Simulation summary

Task: estimate the OFR2 result for Al3CuIr3 [R3m, no. 160] ((10-10) biaxial strain, ε = -3.6%).
Answer: DOS within ~0.2 eV of E_F 0.590 states/eV per atom

Q: What does r²SCAN give for Fe7Ge6Zr4 [Im-3m, no. 229] ((001) biaxial strain, ε = +3%)?
A: The net magnetic moment μ is 1.0 μB per atom.

Q: What does r²SCAN give for Ba2Bi5Sn [I4mm, no. 107]?
A: The ΔE_f is -0.5 eV atom⁻¹.

Q: What does HSE give for In2Ga4AlP7 [R3m] (at 3 GPa)?
A: The theoretical direct gap E_g,dir is 2.219 eV.

Task: estimate the PET-OMat-S (machine-learned potential) result for B11 AuTi.
Answer: ΔE_f -0.5 eV atom⁻¹

Q: What does TPSSh give for Cu6Se8TiW [F-43m, no. 216]?
A: The theoretical direct gap E_g,dir is 1.575 eV.

Task: estimate the DFT-LDA result for AgAl3Ba2Cd4 [P-4m2, no. 115].
Answer: DOS within ~0.2 eV of E_F 0.506 states/eV per atom

Task: estimate the DFT-LDA result for perovskite CaH3Rb ((001) biaxial strain, ε = +1.6%) (remark: doubtful).
Answer: electron band mass 0.48 mₑ

Task: estimate the r²SCAN result for FeIr9V2 [P4/mmm, no. 123] (remark: not the ground state).
Answer: DOS within ~0.4 eV of E_F 0.642 states/eV per atom, spin polarization P close to the Fermi level 12.28 %, arithmetic mean of the Voigt and Reuss shear moduli 209.4 GPa, modulus of elasticity (Hill average) 518.7 GPa, elastic stiffness coefficient c11 538.7 GPa and elastic stiffness coefficient c12 228.6 GPa

Task: estimate the PET-OMat-S (machine-learned potential) result for B2BaBe2F2MgO6 [P-3, no. 147].
Answer: volume per atom 11 Å³ per atom

Task: estimate the HSE result for CMo2Zn [R-3m, no. 166] (cell parameters taken from Cr2ZnC).
Answer: theoretical band gap 0.0 eV

Q: What does rev-vdW-DF2 give for Cl4OW [I4, no. 79] (remark: doubtful: two programs disagree under rev-vdW-DF2)?
A: The elastic stiffness coefficient c33 is 89.76 GPa.

Task: estimate the r²SCAN result for BrCl5Cs2Ru [I4mm, no. 107] (-1.5% axial strain in the [100] direction).
Answer: DOS within ~0.2 eV of E_F 0.551 states/eV per atom, spin polarization P close to the Fermi level -100 %, largest single-site spin moment (m_max) 1.506 μ_B, energy relative to the unstrained structure 0.602 meV atom⁻¹ and uniaxial stress σ (positive in tension) -0.322 GPa

Q: What does r²SCAN give for Ga7AlN8 [Cm]?
A: The volume per atom is 11 Å³ per atom.

Q: What does PET-OMat-S (machine-learned potential) give for In8Al2P8BiSb [Pm] (-2% biaxial strain in the (010) plane)?
A: The energy relative to the unstrained structure is 7.455 meV atom⁻¹ and the average in-plane stress (tensile positive) is -2.240 GPa.

Q: What does GGA-PBEsol give for NiAg6 [R-3m]?
A: The ΔE_f is 0.1 eV atom⁻¹.